Simulation summary

As2 K3 La1 O8 (space group P21) by r2SCAN -> largest linear electro-optic coefficient 0.85 pm/V, maximum electro-optic figure of merit n³r 4.30 pm/V, max. EO figure of merit n³r/ε_r (ε_r parallel to the field) 0.34 pm/V